Q: What does MS-PBEl give for neutral B in an interstitial position (B_{i}) in PtRh2Zr5 (Fmmm) (32-atom cell)?
A: The density of states within about 0.4 eV of the Fermi level is 1.052 states/eV per atom.

Q: What does r2SCAN give for a neutral H interstitial in Pd2AuTe6 (P-31m) (27-atom cell)?
A: The largest shift of a host atom is 0.460 Å.

Q: What does r2SCAN give for a thin film exposing the (100) face of GaMgRu (about 10 Å thick (on the ordered crystal's own axes), with In for the outermost Ga)?
A: The density of states within about 0.2 eV of the Fermi level is 0.693 states/eV per atom.

Q: What does LDA give for an isolated sheet of Br6Ca2Mn?
A: The ionization potential is 6.4 eV.

Task: estimate the PBEsol result for AgInTi (P6_3/mmc).
Answer: volume 18 Å³/atom

Q: What does r2SCAN give for La2Cs2SeSTe2 (Pm)?
A: The volume is 39 Å³/atom.

Q: What does r2SCAN give for Ga substituting for Al in TaRuCoAl (F-43m) (1 in 8)?
A: The substitution energy is 0.6 eV.

Task: estimate the rev-vdW-DF2 result for Bi on the Si site (Bi_{Si}) in silicon(IV) oxide (SiO2) (I-42d) (1 in 16).
Answer: calculated widest gap near the Fermi level 3.878 eV and calculated gap between filled and empty levels 0.418 eV
As measured, undoped SiO2 (phase not stated) has a band gap of 9.1 eV (298 K).

Q: What does r2SCAN give for Sc on the Sr site (Sc_{Sr}) in ordered Sr0.25Ca0.75O (Pm-3m) (1 in 4)?
A: The lattice constant a is 4.841 Å, the mean distance from the doped site to its 6 nearest neighbours is 2.216 Å and the change in volume per atom is -3.646 %.

Q: What does BLYP give for Pd substituting for Cu in Pt2CuZn (P4/mmm) (1 in 8) (remark: doubtful: it includes the strain energy of another functional's geometry)?
A: The substitution energy is 0.4 eV.

Q: What does r2SCAN give for a (11-20)-oriented CoLa2Si surface (R3m) (8.1 Å film)?
A: The electron affinity is 2.9 eV.

Task: estimate the HSE12s result for Au on the Mg site (Au_{Mg}) in Ag5CaMg (I-4m2) (1 in 4).
Answer: density of states within about 0.4 eV of the Fermi level 0.296 states/eV per atom